Calculated properties

Crystal, Space group, Case, Theory, Remark, Isotropic part of the ²⁹Si hyperfine tensor [MHz], Anisotropic ²⁹Si hyperfine constant b (A∥ = a + 2b) [MHz]
beta-Si3N4, -, "V_N-P_Si, charge -1, spin 1/2, on the N site with 3 Si at a mean 1.74 Å, about C1 symmetry, nucleus: Si with 4 N at 1.72 to 1.74 Å, 5.4 Å from the atom with the most spin", DD-PBE0 on HSE06 geometries, this charge is never the stable one; the isotropic part lacks core polarization, -30.3, -1.61
Si, -, "Ir_Si, charge 0, spin 1/2, about C3v symmetry, nucleus: Si with 4 Si at 2.35 to 2.36 Å, 3.95 Å from the atom with the most spin, mean of 3 alike", r²SCAN on HSE06 geometries, the isotropic part lacks core polarization, -43.8, -5.36
4H-SiC, -, "Fe_Si, 4H polytype, charge -1, spin 5/2, on the hexagonal site of Si, about C3v symmetry, nucleus: Si with 4 C at 1.85 to 1.90 Å, 3.08 Å from the atom with the most spin, mean of 3 alike", r²SCAN on HSE06 geometries, the isotropic part lacks core polarization, -3.36, -0.64
α-quartz SiO2, "P3221, no. 154", "Au_i, charge +2, spin 1/2, about C2 symmetry, nucleus: Si with 4 O at 1.57 to 1.70 Å, 2.91 Å from the atom with the most spin, mean of 2 alike", PBEsol on HSE06 geometries, the isotropic part lacks core polarization, 3.87, 0.42